Computed values

DFT (r2SCAN) predicts that ordered BaMg₀.₅Zn₁.₅ (Cmcm, no. 63) has a shear modulus of 12.1 GPa, an E-modulus of 30.8 GPa, a Poisson ratio of 0.27, a D_calc of 4.67 g/cc, a B of 21.7 GPa and a universal anisotropy of 0.27.

DFT (r2SCAN) gives BaSc₂Ni₉ (R3̄m, no. 166) a net spin moment of 0.17 μB/atom.

hybrid DFT (HSE06) predicts that CoAu2(CN)8·8H2O (P-1) has a calculated smallest direct band-gap energy Eg,dir of 4.04 eV and a calculated band gap including spin-orbit coupling of 4.03 eV.

DFT (r2SCAN) predicts that Y4MgRh5 (P4/mmm) has an unscreened Drude ħω_p of 4.34 eV, a smallest principal Drude plasma energy ħω_p of 4.21 eV, a lowest plasmon energy of 11.27 eV, a plasmonic figure of merit −ε′/ε″ at 633 nm of 0.46, a percentage of solar radiation absorbed by an opaque slab of 40 % and a T_vis of a 10 nm film of 42 %.

DFT (r2SCAN) predicts that TaNiCu₂ (Pmmn, no. 59) has an enthalpy of formation of -0.06 eV/atom.

r2SCAN+rVV10 gives Ca₆LaTe₈ (Fm3̄m, no. 225) a L* of 52, a CIELAB a* of 0.00, a colour coordinate b* of -12 and a CIE 1976 a,b chroma of 12.

hybrid DFT (HSE06) predicts that Ba₂Hf₃S₈ (C2/m, no. 12) has a calculated smallest direct band-gap energy Eg,dir of 2.71 eV, a calculated band gap including spin-orbit coupling of 2.61 eV and a calculated smallest same-k valence-to-conduction gap with SOC of 2.68 eV.

DFT (r2SCAN) gives La₆Mg₂₃N (Fm3̄m, no. 225) a shear modulus of 26.1 GPa, an E-modulus of 64.6 GPa, a Poisson ratio of 0.24, a D_calc of 3.07 g/cc, a B of 41.4 GPa and a universal anisotropy of 0.45.

r2SCAN+rVV10 gives C₃H₁₀CaCl₂N₂O₄ (P1̄, no. 2) a K/G of 2.48, a speed of sound (longitudinal) of 4.28 km s⁻¹, a transverse speed of sound of 2.19 km s⁻¹, a Debye velocity of 2.45 km s⁻¹, a Debye temperature θD of 330 K and a minimum phonon thermal conductivity of 0.98 W m-1 K-1.

DFT (r2SCAN) predicts that Sr₄Ti₃IrO₁₂ (P4/m, no. 83) has an atomic volume of 12.0 Å3/atom.

r2SCAN+rVV10 gives cerium(IV) bromide (CeBr₄) (C2/m, no. 12) an enthalpy of formation of -1.73 eV/atom.

DFT (r2SCAN) gives Ag₂HfTeO₆ (Fm3̄m, no. 225) an atomic volume of 12.5 Å3/atom.

r2SCAN+rVV10 gives Rb3Tl2PaS6 (C2/m) a N(EF) with SOC of 0.22 per eV per atom.

DFT (r2SCAN) predicts that Cr₂FeN (Cmcm, no. 63) has an atomic volume of 10.8 Å3/atom.

DFT (r2SCAN) predicts that CaCo₂SbN (Cmcm, no. 63) has an enthalpy of formation of -0.43 eV/atom.

r2SCAN+SOC predicts that Hg₂Te₂O₇ (C2/c, no. 15) has a spin-orbit-induced spin splitting in the valence band of 0.00 meV, a valence-band spin-splitting constant of 0.00 eV Å, a conduction band spin-splitting energy of 0.00 meV and a conduction band spin splitting parameter αc of 0.00 eV Å.

DFT (r2SCAN) predicts that ordered Ba₀.₅Sr₀.₅Cu₂ (Immm, no. 71) has a 5d-projected local density of states at the Fermi level per eV per barium atom of 0.60, a 4d-projected local density of states at the Fermi level per eV per strontium atom of 0.35 and a 3d-projected local density of states at the Fermi level per eV per copper atom of 0.055.

DFT (r2SCAN) predicts that Zr₃Co₆P₅ (Pmmn, no. 59) has a shortest Co–P distance of 2.18 Å and a shortest Zr–P distance of 2.74 Å.

DFT (r2SCAN) gives V₃ZnN (Cmcm, no. 63) an abs(CQ) for N of 0.295 MHz and a highest NQR transition frequency for N of 0.245 MHz.

DFT (r2SCAN) gives MgAu12Al6 (R-3) a N(EF) of 0.28 per eV per atom.

r2SCAN+U+rVV10 gives FrCoBr₃ (P6₃/mmc, no. 194) a shortest Co–Br distance of 2.61 Å and a shortest Fr–Br distance of 3.80 Å.

r2SCAN+rVV10 predicts that YMgSc4Se8 (R3m) has a ρ × λ (worst axis) of 43.8 ×10⁻¹⁶ Ω m².

DFT (r2SCAN) gives Ni5Pt6Sn (Immm) an average atomic basin volume of nickel from Bader analysis of 10.1 Å³, an average atomic basin volume of platinum from Bader analysis of 17.0 Å³ and an average atomic basin volume of tin from Bader analysis of 13.4 Å³.

DFT (r2SCAN) predicts that MoCrRh₆ (P4/mmm, no. 123) has a net spin moment of 0.28 μB/atom.